First-principles data

When one impact of a neutral 25 eV Ar atom on Cl/Si(100)-(2×1) at 1 ML, one Cl on every dimer atom, with 3.4 per nm² of the Cl exchanged for F (normal incidence at 0 K, aimed 0.1 Å off the highest Si, the path missing an F 1.5 Å above the top by 0.58 Å and a top-level Si by 0.10 Å) is calculated with r²SCAN molecular dynamics (remark: one trajectory, not a mean), the greatest recoil energy of any of the slab's F atoms is 14.55 eV.